Calculations on Li6Hf2Zr5TiNi8In6Pb2 in Cm (temperature: 300, bands: hse06, carriers: electrons, doping: 19) with AMSET without the carriers' screening of phonons (r²SCAN's bands fitted to HSE06's, with spin-orbit coupling) yield an n-type carrier mobility at 300 K computed with AMSET of 126 cm² V⁻¹ s⁻¹, an AMSET electron mobility along the second-best axis at 300 K of 132 cm² V⁻¹ s⁻¹, a polar optical phonon (POP) fraction of intrinsic electron scattering at 300 K of 96 %, an electron POP scattering rate at 300 K (undoped crystal) of 18.4 per ps, a μe (n = 10¹⁹ cm⁻³, 300 K, AMSET) of 87 cm² V⁻¹ s⁻¹ and an electron conductivity σn at 300 K (10¹⁹ electrons/cm³, AMSET) of 140 S/cm.
Calculations on ilmenite-type ZnGeO3 in R-3 (temperature: 300, bands: hse06, carriers: electrons, doping: 19) with AMSET (r²SCAN's bands fitted to HSE06's, with spin-orbit coupling) yield an n-type carrier mobility at 300 K computed with AMSET of 203 cm² V⁻¹ s⁻¹, an AMSET electron mobility along the second-best axis at 300 K of 209 cm² V⁻¹ s⁻¹, a polar optical phonon (POP) fraction of intrinsic electron scattering at 300 K of 95 %, an electron POP scattering rate at 300 K (undoped crystal) of 30.1 per ps, a μe (n = 10¹⁹ cm⁻³, 300 K, AMSET) of 158 cm² V⁻¹ s⁻¹ and an electron conductivity σn at 300 K (10¹⁹ electrons/cm³, AMSET) of 253 S/cm.
With AMSET without the carriers' screening of phonons (r²SCAN's bands fitted to HSE06's, with spin-orbit coupling), we obtain for Cu₂RbTaTe₄ in Ama2 (temperature: 300, bands: hse06, carriers: electrons, doping: 19) an n-type carrier mobility at 300 K computed with AMSET of 4 cm² V⁻¹ s⁻¹, an AMSET electron mobility along the second-best axis at 300 K of 4 cm² V⁻¹ s⁻¹, a polar optical phonon (POP) fraction of intrinsic electron scattering at 300 K of 98 %, an electron POP scattering rate at 300 K (undoped crystal) of 194.7 per ps, a μe (n = 10¹⁹ cm⁻³, 300 K, AMSET) of 4 cm² V⁻¹ s⁻¹ and an electron conductivity σn at 300 K (10¹⁹ electrons/cm³, AMSET) of 6 S/cm.
Calculations on KSSeTe₂Tl₃ in P2₁ (temperature: 300, bands: hse06, carriers: electrons, doping: 19) with AMSET without the carriers' screening of phonons (r²SCAN's bands fitted to HSE06's, with spin-orbit coupling) yield an n-type carrier mobility at 300 K computed with AMSET of 79 cm² V⁻¹ s⁻¹, an AMSET electron mobility along the second-best axis at 300 K of 55 cm² V⁻¹ s⁻¹, a polar optical phonon (POP) fraction of intrinsic electron scattering at 300 K of 99 %, an electron POP scattering rate at 300 K (undoped crystal) of 70.2 per ps, a μe (n = 10¹⁹ cm⁻³, 300 K, AMSET) of 66 cm² V⁻¹ s⁻¹ and an electron conductivity σn at 300 K (10¹⁹ electrons/cm³, AMSET) of 105 S/cm.